Formula & Symmetry & System & Method & Remark & Result \\
\hline
β-Si₃N₄ & P6₃/m & vacancy-silicon pair (V_N–Si_N), N sites with 3 Si ligands, mean bond length 1.74 Å, and 3 Si ligands, mean bond length 1.74 Å, net spin moment 0 μB when the charge is -2 and 1 μB when it is -3 & DD-r2SCAN & such values missed their lab check & vertical emission energy if radiative (electron capture at charge -2) 0.10 eV; vertical photoionization energy (electron release from charge -3) 1.71 eV; vertical emission energy if radiative (hole capture at charge -3) 5.24 eV; vertical photoionization energy (hole release from charge -2) 6.85 eV \\
H adsorbed on clean Rh(111), coverage 5.4 nm⁻² & - & removal of one surface atom as Rh(g), 0.75 nm² surface cell & rev-vdW-DF2//r2SCAN+rVV10 & not checked against measurements; an upper bound; its electronic state is in doubt; r2SCAN+rVV10's magnetism here may be an artefact & removal energy (at the easiest site found, with any ligands taken from the surface) 7.38 eV \\
hexagonal La2O3 & P-3m1 & P on O's site, on the 2d site with 4 La + 3 O neighbours at a mean 2.60 Å & hybrid DFT (HSE06) & r2SCAN misplaces the host's 4f levels; an unsure finite-size correction; the host's gap may be too narrow; not checked against measurements & transition level above valence band (+5/-1) 2.97 eV; transition level below conduction band (+5/-1) 2.31 eV \\
ordered Hf₀.₅Zr₀.₅O₂ & Pc & copper atom occupying a hafnium lattice site (Cu_Hf), polar orthorhombic phase, Hf and Zr in alternate (001) planes, charge -1, spin 1, about C1 symmetry, nucleus: O with 2 Zr at 2.07 to 2.17 Å and 1 Hf at 2.15 Å, 2.44 Å from the atom with the most spin & r2SCAN on HSE06 geometries & - & quadrupole coupling eQVzz/h of ¹⁷O -1.73 MHz; net spin on the atom (in its Voronoi cell) 0.055 electrons \\
H-terminated Si(001)-(2×1) with one subsurface Sb atom directly below the reaction site & - & reaction H* + H* → H2(g) (recombinative desorption) at neighbouring atoms of two dimers in one row (Si-H and Si-H), 2.36 nm² surface cell & transition-state theory on rev-vdW-DF2//r2SCAN+rVV10 & r2SCAN+rVV10 missed its lab check on barriers; its electronic state is in doubt & log10 of the rate constant of crossing the barrier in s⁻¹ (400 °C) 3.2; log10 of the rate constant of crossing the barrier in s⁻¹ (600 °C) 5.6; log10 of the rate constant of crossing the barrier in s⁻¹ (800 °C) 7.0; log10 of the rate constant of crossing the barrier in s⁻¹ (1000 °C) 8.0 \\
Al substituting for Hf at the 180° domain wall on (110) in ferroelectric orthorhombic (Pca2_1) HfO₂ & - & with the tetragonal pattern reversed and the polar layers in register, charge -1, defect at (0, 0, 0) of the non-polar parent's cell, one defect per 73 Å² of wall, wall moving with oxygen crossing the cation plane & LDA on r2SCAN+rVV10 geometries & not checked against measurements; depends on the cell's width; a lower path may be missing; uncorrected for its images' field, which can attract the wall & barrier for the wall to step through the defect (easier direction) 0.236 eV; barrier for the wall to step through the defect (harder direction) 0.370 eV; highest overall climb for the wall to pass the defect (easier direction) 0.382 eV; highest overall climb for the wall to pass the defect (harder direction) 0.440 eV \\
non-crystalline In–Ga–Zn oxide with [In]:[Ga]:[Zn] = 2:2:1 & - & O atom (neighbours Ga at 1.84 Å (which has 4 O), Zn at 1.94 Å (4 O), Ga at 1.97 Å (5 O)), quenched sample no. 2, free of defects, convolved with a 1 eV broadening function, energies calibrated on the observed peak of ZnO & r2SCAN with a full core hole & such values missed their lab check; a learned potential made the glass & onset of the O K-edge absorption (where the cross-section reaches 0.25 Mb) 532.13 eV; centroid of the O K-edge absorption (over 528 to 548 eV) 538.40 eV; peak energy of the O K-edge absorption (1st of 3 peaks) 534.3 eV; peak energy of the O K-edge absorption (2nd of 3 peaks) 536.8 eV; peak energy of the O K-edge absorption (3rd of 3 peaks) 539.3 eV \\
zero-bias (short-circuit) FE-Hf₀.₅Zr₀.₅O₂(001) (Pca2_1) capacitor with two NiO₂-terminated LaNiO₃(001) contacts & - & 8 cation planes thick, ordered alloy, cubic perovskite LaNiO3 strained to fit the film, abrupt single-domain model, polarization counted from cubic fluorite, at the interface that the polarization points toward & r2SCAN+rVV10 & not checked against measurements; the electrode is strained by up to 6.2%; an electrode reconstructed & areal density of contacts from the film's Zr to the electrode's La 3.8 per nm²; shortest length of contacts from the film's Zr to the electrode's La 4.11 Å; mean length of contacts from the film's Zr to the electrode's La 4.11 Å \\